Calculated properties

Zr(CH3C(CH2)CH3)Br3 adsorbed on Al-terminated D023-ZrAl3(110) / rev-vdW-DF2 / Zr-H bond length within the adsorbate: 2.25 Å / longest C-C bond length within the adsorbate: 1.56 Å